## vertical SnO/PtSTe heterostructure of monolayers
HSE06 with r2SCAN's spin-orbit shift results
calculated band gap of PtSTe: 1.23 eV
calculated band gap of SnO: 3.96 eV

## vertical WSTe/WSeTe heterostructure of monolayers
HSE06 with r2SCAN's spin-orbit shift results
calculated band gap of WSeTe: 1.49 eV
calculated band gap of WSTe: 1.65 eV

## HfSSe on WSe2
HSE06 with r2SCAN's spin-orbit shift results
calculated band gap of WSe2: 1.72 eV
calculated band gap of HfSSe: 1.41 eV

## PtSe2 on PtS2
HSE06 with r2SCAN's spin-orbit shift results
calculated band gap of PtS2: 2.62 eV
calculated band gap of PtSe2: 1.74 eV

## vertical In2Se3-tet/HfNBr heterostructure of monolayers
HSE06 with r2SCAN's spin-orbit shift results
calculated band gap of HfNBr: 2.97 eV
calculated band gap of In2Se3-tet: 1.50 eV

## vertical WSi2N4/MgAl2S4 heterostructure of monolayers
HSE06 with r2SCAN's spin-orbit shift results
calculated band gap of MgAl2S4: 3.02 eV
calculated band gap of WSi2N4: 2.73 eV

## CaFI on MoSSe
HSE06 with r2SCAN's spin-orbit shift results
calculated band gap of MoSSe: 1.94 eV
calculated band gap of CaFI: 5.25 eV

## Mo0.75W0.25S2 on ZrS2
HSE06 with r2SCAN's spin-orbit shift results
calculated band gap of ZrS2: 1.98 eV
calculated band gap of Mo0.75W0.25S2: 2.06 eV

## BiOCl on ZrNI
HSE06 with r2SCAN's spin-orbit shift results
calculated band gap of ZrNI: 1.17 eV
calculated band gap of BiOCl: 3.51 eV

## vertical PtTe2/Mo0.5W0.5Se2 heterostructure of monolayers
HSE06 with r2SCAN's spin-orbit shift results
calculated band gap of Mo0.5W0.5Se2: 1.76 eV
calculated band gap of PtTe2: 0.646 eV

## vertical PtSe2/GaS heterostructure of monolayers
HSE06 with r2SCAN's spin-orbit shift results
calculated band gap of GaS: 3.30 eV
calculated band gap of PtSe2: 1.74 eV

## vertical MgAl2Se4/SnS2 heterostructure of monolayers
HSE06 with r2SCAN's spin-orbit shift results
remark: unreliable, as it has next to no gap
calculated band gap of SnS2: 2.46 eV
calculated band gap of MgAl2Se4: 2.10 eV

## vertical WSTe/PtTeSe heterostructure of monolayers
HSE06 with r2SCAN's spin-orbit shift results
remark: unreliable, as it has next to no gap
calculated band gap of PtTeSe: 1.13 eV
calculated band gap of WSTe: 1.65 eV

## vertical InOBr/PtSeS heterostructure of monolayers
HSE06 with r2SCAN's spin-orbit shift results
calculated band gap of PtSeS: 2.11 eV
calculated band gap of InOBr: 3.65 eV

## LaOCl on MoSTe
HSE06 with r2SCAN's spin-orbit shift results
calculated band gap of MoSTe: 1.49 eV
calculated band gap of LaOCl: 5.90 eV

## vertical SrFI/PtTeS heterostructure of monolayers
HSE06 with r2SCAN's spin-orbit shift results
calculated band gap of PtTeS: 1.23 eV
calculated band gap of SrFI: 5.42 eV